Simulation summary

formula  symmetry  method  result
K3Ag3Bi2  R-3m  HSE06  calculated minimum vertical band gap 1.590 eV; harmonic average of the effective mass of holes over crystal directions 0.554 mₑ
tetragonal ordered MgS0.2Se0.8  I4/mmm  TM  calculated minimum vertical band gap 2.368 eV